{"formula": "diamond-cubic germanium", "case": "Mn_Ge defect, at the measured lattice, charge -2, spin 5/2, about Td symmetry, nucleus: Ge with 3 Ge at 2.43 to 2.44 Å and 1 Mn at 2.46 Å, 2.46 Å from the atom with the most spin, mean of 4 alike", "xc": "HSE06", "remark": "the isotropic part lacks core polarization", "smallest-magnitude principal value of the ⁷³Ge hyperfine tensor [MHz]": 3.98, "intermediate-magnitude principal value of the ⁷³Ge hyperfine tensor [MHz]": 3.98, "⁷³Ge A-tensor eigenvalue of largest magnitude [MHz]": 4.71}